Computed values

* interstitial O near the interface of HfO2 on Si(001), 0.6 Å into the Si from interface 1, the upper (001) face of Si against HfO2, bonded to 2 Si at charge 0, bonded to 1 Hf + 1 Si at charge -2, Fermi level at the VBM of Si, against O2 molecules: r2SCAN meta-GGA (remark: one site in one model; not converged with the cell's size; not checked against measurements) formation energy (charge 0) -4.43 eV
* substitutional F at the O site in a-InGaZnO with In:Ga:Zn = 2:3:1, fourfold-coordinated O site, originally 1.86 Å from Ga, 2.05 Å from Zn, 2.10 and 2.30 Å from two In, Fermi level at the bottom of the conduction band, ½F₂ and ½O₂ as references: r2SCAN meta-GGA (remark: a learned potential made the glass; not checked against measurements; one site in one model) formation energy (charge +1) -1.09 eV
* SiHI₂ on Co/Si-terminated CoSi(100) with 20.5 preadsorbed Co atoms/nm², lateral cell area: 1.17 nm²: rev-vdW-DF2 (remark: this method missed its lab check on clean surfaces; an adsorbed state may be short-lived) formation energy (against HI(g), SiH4(g) and H2(g)) -3.89 eV, change in adsorption energy from the clean surface (positive if weaker) -0.04 eV
* Ni(CH2CCH2) adsorbed on Ni-terminated δ-Ni2Si(100) (axes b < a < c) precovered with 8.6 SiCl per nm², 1.05 nm² cell: r²SCAN+rVV10//rev-vdW-DF2 (remark: the same calculation in rev-vdW-DF2 missed its lab check on clean surfaces; the layer has a lower arrangement that the search missed) formation energy (against Ni(s), CH4(g) and H2(g)) 5.73 eV
* Zn on Hf's site near the interface of amorphous HfO2 on amorphous InGaZn4O7, 1.1 Å into the amorphous HfO2 from interface 2, at a site bonded to 6 O, Fermi level at the VBM of amorphous InGaZn4O7, against hcp Zn and hcp Hf: r2SCAN meta-GGA (remark: one site in one model; not converged with the cell's size; not checked against measurements) formation energy (charge -2) 9.75 eV
* adsorbed NHN on Ir(100): r²SCAN+rVV10//rev-vdW-DF2 (remark: the same calculation in rev-vdW-DF2 missed its lab check) formation energy (against NH3(g) and H2(g)) 0.84 eV
* SiH₃SiH₂SiH₂ adsorbed on the Si-terminated (101̄2) face of TaSi₂ after preadsorption of 7.9 CH₃ species per nm², lateral cell area: 1.53 nm²: rev-vdW-DF2 (remark: this method missed its lab check on clean surfaces; the surface itself rearranges; the layer rearranges into a higher form than its reference, and a lower one may exist; the layer has a lower arrangement that the search missed) formation energy (against SiH4(g) and H2(g)) 0.12 eV
* CH3O adsorbed on Rh(211) precovered with 2.8 CH2CHCH2 per nm², 1.07 nm² cell: rev-vdW-DF2 (remark: this method missed its lab check on clean surfaces) formation energy (against CH4(g), H2O(g) and H2(g)) 0.73 eV, change in adsorption energy from the clean surface (positive if weaker) 0.33 eV
* CH₃CHOH adsorbate on Ru(0001) with an existing adlayer of 1.9 C5H4Me per nm², lateral cell area: 1.59 nm²: RPBE//rev-vdW-DF2 (remark: the same calculation in rev-vdW-DF2 missed its lab check on clean surfaces) formation energy (against CH4(g), H2O(g) and H2(g)) 2.73 eV
* interstitial H near the interface of pseudomorphic Al0.5Ga0.5N on GaN(0001), 5.1 Å into the GaN from interface 2, the N face, (000-1), of GaN against Al0.5Ga0.5N, bonded to 1 N at charge +1, bonded to 3 Ga at charge -1, Fermi level at the VBM of GaN, against H2 molecules: HSE06 hybrid DFT (remark: one site in one model; its depth differs with its charge; not checked against measurements) formation energy (charge +1) -0.82 eV
* C interstitial near the SiO₂/4H-SiC(112̄0) interface, 0.7 Å into the amorphous SiO2 from interface 2, bonded to 1 C + 1 O at charge +2, bonded to 1 O + 2 Si at charge -2, Fermi level at the VBM of 4H-SiC, against graphite: HSE06 hybrid DFT (remark: one site in one model; includes a wider rearrangement of the stack; the defect moves or rebonds away from this site; its depth differs with its charge; not checked against measurements) formation energy (charge -2) 9.27 eV
* an interstitial O2 molecule in amorphous In-Ga oxide (In:Ga = 1:5), at a site beside a void where it rests at charge 0 as a triplet O2 molecule, with O bonded to no metal, and O bonded to no metal, Fermi level at the conduction band minimum, against O2 gas: HSE06 hybrid DFT (remark: a learned potential made the glass; not checked against measurements, and a related check on crystals missed; without dispersion; one site in one model) formation energy (charge 0) 1.23 eV, formation energy (charge -1) -0.16 eV, formation energy (charge -2) -0.83 eV